DFT results

Q: What does r2SCAN meta-GGA give for Hg on Ga's site in wurtzite GaN in P63mc (net spin 2 μB at charge +1 and 1 μB at charge 0) (remark: one charge would lose its carrier to a band; the carrier changes its orbital on the way; such barriers missed their lab check, and real ones can be far lower)?
A: The classical h⁺ capture barrier (CCD curve crossing, q_initial = 0) is 0.07 eV.

Task: estimate the r2SCAN meta-GGA result for Co at an interstitial site (Coᵢ) in 4H-silicon carbide (M_tot = 2 μ_B at q = +1, M_tot = 1 μ_B at q = 0, metastable state at q = 0) (remark: one charge is never the lowest (negative U); one vibration describes it poorly; such barriers missed their lab check, and real ones can be far lower).
Answer: classical h⁺ capture barrier (CCD curve crossing, q_initial = 0) 0.99 eV

Task: estimate the r2SCAN meta-GGA result for C at an interstitial site (Cᵢ) in low quartz (silica) (total spin moment of 0 μB in the +2 charge state and 1 μB in the +1 charge state) (remark: the same atoms are lower as another defect; a lower electronic state was found; one charge is never the lowest (negative U); the carrier changes its orbital on the way; one vibration describes it poorly; such barriers missed their lab check, and real ones can be far lower).
Answer: classical h⁺ capture barrier (CCD curve crossing, q_initial = +1) 0.60 eV and non-radiative hole-capture barrier by Marcus theory, starting from charge state +1 0.06 eV

Task: estimate the HISS result for Mg incorporated on the Hf sublattice (MgHf) in monoclinic hafnium oxide (total spin moment of 1 μB in the +1 charge state and 0 μB in the 0 charge state) (remark: the same atoms are lower as another defect; the host also self-traps holes; from an extrapolated curve; such barriers missed their lab check, and real ones can be far lower).
Answer: classical h⁺ capture barrier (CCD curve crossing, q_initial = 0) 0.02 eV and non-radiative hole-capture barrier by Marcus theory, starting from charge state 0 0.03 eV

Task: estimate the HSE06 hybrid DFT result for vanadium incorporated on the Si sublattice in beta-silicon nitride (total spin moment of 1 μB in the 0 charge state and 2 μB in the -1 charge state) (remark: such barriers missed their lab check, and real ones can be far lower).
Answer: electron capture barrier Eb (classical, CCD, initial charge state q = 0) 1.70 eV, Marcus barrier height for electron trapping at the defect with charge 0 1.62 eV, classical h⁺ capture barrier (CCD curve crossing, q_initial = -1) 1.27 eV and non-radiative hole-capture barrier by Marcus theory, starting from charge state -1 1.14 eV

Task: estimate the r2SCAN meta-GGA result for Cr incorporated on the Si sublattice (CrSi) in zincblende Si₀.₅Ge₀.₅ (atomically ordered alloy, net magnetization 2 μB/cell (q = 0), 3 μB/cell (q = -1)) (remark: may be a broken-symmetry spin state; the carrier changes its orbital on the way; from an extrapolated curve; such barriers missed their lab check, and real ones can be far lower).
Answer: electron capture barrier Eb (classical, CCD, initial charge state q = 0) 0.02 eV and classical h⁺ capture barrier (CCD curve crossing, q_initial = -1) 0.56 eV

Q: What does DD-r2SCAN give for the H-O pair (Hᵢ–Oᵢ) in InGaZnO₄ (IGZO) in P2/m (cation-ordered structure, total magnetic moment 1 μB for q = 0 and 0 μB for q = -1) (remark: one charge is never the lowest (negative U); the carrier changes its orbital on the way; from an extrapolated curve; such barriers missed their lab check, and real ones can be far lower)?
A: The classical h⁺ capture barrier (CCD curve crossing, q_initial = -1) is 0.19 eV.

Q: What does HISS give for the As-C pair (As(Si)–Cᵢ) in diamond cubic silicon in Fd3̄m (total spin moment of 1 μB in the 0 charge state and 0 μB in the -1 charge state) (remark: it has rearranged away from the named sites; such barriers missed their lab check, and real ones can be far lower)?
A: The electron capture barrier Eb (classical, CCD, initial charge state q = 0) is 0.09 eV, the Marcus barrier height for electron trapping at the defect with charge 0 is 0.09 eV and the non-radiative hole-capture barrier by Marcus theory, starting from charge state -1 is 1.91 eV.

Q: What does r2SCAN meta-GGA give for Rh at an interstitial site (Rhᵢ) in α-alumina (M_tot = 0 μ_B at q = +3, M_tot = 1 μ_B at q = +2, metastable state at q = +2) (remark: from an extrapolated curve; such barriers missed their lab check, and real ones can be far lower)?
A: The electron capture barrier Eb (classical, CCD, initial charge state q = +3) is 1.42 eV.

Task: estimate the r2SCAN meta-GGA result for Ca incorporated on the Al sublattice (CaAl) in 2H-aluminum nitride (total spin moment of 2 μB in the +1 charge state and 1 μB in the 0 charge state) (remark: such barriers missed their lab check, and real ones can be far lower).
Answer: classical h⁺ capture barrier (CCD curve crossing, q_initial = 0) 0.08 eV

Task: estimate the r2SCAN meta-GGA result for Mo on Zr's site in monoclinic ZrO2 in P21/c (net spin 0 μB at charge +2 and 1 μB at charge +1) (remark: the host also self-traps holes; such barriers missed their lab check, and real ones can be far lower).
Answer: classical h⁺ capture barrier (CCD curve crossing, q_initial = +1) 0.24 eV and non-radiative hole-capture barrier by Marcus theory, starting from charge state +1 0.18 eV

Task: estimate the HISS result for Mg on Hf's site in HfZrO4 in Pc (net spin 1 μB at charge +1 and 0 μB at charge 0, in a metastable form at charge 0) (remark: the same atoms are lower as another defect; the host also self-traps holes; such barriers missed their lab check, and real ones can be far lower).
Answer: classical h⁺ capture barrier (CCD curve crossing, q_initial = 0) 0.01 eV and non-radiative hole-capture barrier by Marcus theory, starting from charge state 0 0.01 eV

Task: estimate the HSE06 hybrid DFT result for N at an interstitial site (Nᵢ) in wurtzite zinc oxide (M_tot = 1 μ_B at q = +2, M_tot = 2 μ_B at q = +1, metastable state at q = +2) (remark: one charge is never the lowest (negative U); such barriers missed their lab check, and real ones can be far lower).
Answer: electron capture barrier Eb (classical, CCD, initial charge state q = +2) 0.21 eV and classical h⁺ capture barrier (CCD curve crossing, q_initial = +1) 0.29 eV

Q: What does HISS give for P incorporated on the O sublattice (PO) in rocksalt magnesium oxide (total spin moment of 1 μB in the +2 charge state and 2 μB in the +1 charge state) (remark: one charge is never the lowest (negative U); a lower electronic state was found; one vibration describes it poorly; such barriers missed their lab check, and real ones can be far lower)?
A: The electron capture barrier Eb (classical, CCD, initial charge state q = +2) is 1.02 eV, the Marcus barrier height for electron trapping at the defect with charge +2 is 0.60 eV, the classical h⁺ capture barrier (CCD curve crossing, q_initial = +1) is 0.04 eV and the non-radiative hole-capture barrier by Marcus theory, starting from charge state +1 is 0.02 eV.

Q: What does HISS give for the O self-interstitial (Oᵢ) in bixbyite indium oxide in Ia3̄ (total spin moment of 1 μB in the +1 charge state and 0 μB in the 0 charge state) (remark: such barriers missed their lab check, and real ones can be far lower)?
A: The electron capture barrier Eb (classical, CCD, initial charge state q = +1) is 0.02 eV and the Marcus barrier height for electron trapping at the defect with charge +1 is 0.05 eV.